Calculated properties

Formula	Symmetry	System	Functional	Result
monoclinic Ga2InAs3	Cc, monoclinic	Mg atom occupying an In lattice site (MgIn)	the study of a defect (r²SCAN+rVV10, against HSE06's band edges)	ΔEf of the defect at midgap under optimal growth conditions for its formation 0.35 eV; ΔHf of the defect at EF = E_VBM + Eg/2 on its energetically preferred site, in its most favorable growth limit 0.35 eV
orthorhombic HfAl2O5	Cmcm, orthorhombic	interstitial Fe (Fe_i)	the study of a defect (r²SCAN, against HSE06's band edges)	ΔEf of the defect at midgap under optimal growth conditions for its formation 1.10 eV; interstitial formation energy at mid-gap (elemental reference) 1.10 eV
tetragonal BeZnGe2N4	I-4, tetragonal	Pt atom occupying a Ge lattice site (PtGe)	the study of a defect (r²SCAN, against HSE06's band edges)	ΔEf of the defect at midgap under optimal growth conditions for its formation 7.09 eV; ΔHf of the defect at EF = E_VBM + Eg/2 on its energetically preferred site, in its most favorable growth limit 7.04 eV
rhombohedral Mg2TeSe	R3m, rhombohedral	Si atom occupying a Se lattice site (SiSe)	the study of a defect (r²SCAN+rVV10, against HSE06's band edges)	ΔEf of the defect at midgap under optimal growth conditions for its formation 2.68 eV
monoclinic KSi2P3	C2/c, monoclinic	Ga atom occupying a Si lattice site (GaSi)	the study of a defect (r²SCAN, against HSE06's band edges)	ΔEf of the defect at midgap under optimal growth conditions for its formation 0.49 eV
monoclinic TeSO4	Cc, monoclinic	N atom occupying an O lattice site (NO)	the study of a defect (r²SCAN, against HSE06's band edges, with one trapped carrier's self-interaction removed)	ΔEf of the defect at midgap under optimal growth conditions for its formation 2.31 eV
Mg2ZrO4	C2/m	interstitial Ag	the study of a defect (r²SCAN, against HSE06's band edges)	ΔEf of the defect at midgap under optimal growth conditions for its formation 1.50 eV; interstitial formation energy at mid-gap (elemental reference) 1.50 eV
ilmenite-type VCuO3	R-3, rhombohedral	In atom occupying a vanadium lattice site (In_V)	the study of a defect (r²SCAN, against HSE06's band edges)	ΔEf of the defect at midgap under optimal growth conditions for its formation 2.28 eV
monoclinic VPrO4	P2_1/c, monoclinic	interstitial H (H_i)	the study of a defect (r²SCAN+rVV10, against HSE06's band edges)	ΔEf of the defect at midgap under optimal growth conditions for its formation 0.24 eV
diamond-cubic Ge	-	interstitial Al (Al_i)	the study of a defect (r²SCAN, against HSE06's band edges)	ΔEf of the defect at midgap under optimal growth conditions for its formation 3.16 eV; interstitial formation energy at mid-gap (elemental reference) 3.16 eV
Ag2HgGeTe2Se2	C2	interstitial Be	the study of a defect (r²SCAN+rVV10, against HSE06's band edges)	ΔEf of the defect at midgap under optimal growth conditions for its formation 1.53 eV; interstitial formation energy at mid-gap (elemental reference) 0.06 eV
As2O3	P21	interstitial H	the study of a defect (r²SCAN+rVV10, against HSE06's band edges, with one trapped carrier's self-interaction removed)	ΔEf of the defect at midgap under optimal growth conditions for its formation 1.48 eV
keatite (SiO2)	P4_32_12, tetragonal	N atom occupying an O lattice site (NO)	the study of a defect (r²SCAN, against HSE06's band edges)	ΔEf of the defect at midgap under optimal growth conditions for its formation 2.45 eV
orthorhombic SnZrO4	Cmmm, orthorhombic	interstitial Cu (Cu_i)	the study of a defect (r²SCAN, against HSE06's band edges)	ΔEf of the defect at midgap under optimal growth conditions for its formation 0.96 eV; interstitial formation energy at mid-gap (elemental reference) 0.96 eV
orthorhombic Ag3SbS4	Pmn2_1, orthorhombic	interstitial O (O_i)	the study of a defect (r²SCAN, against HSE06's band edges)	ΔEf of the defect at midgap under optimal growth conditions for its formation 1.80 eV; interstitial formation energy at mid-gap (elemental reference) -0.08 eV
cubic RhScTe	F-43m, cubic	interstitial H (H_i)	the study of a defect (r²SCAN+rVV10, against HSE06's band edges)	ΔEf of the defect at midgap under optimal growth conditions for its formation 1.66 eV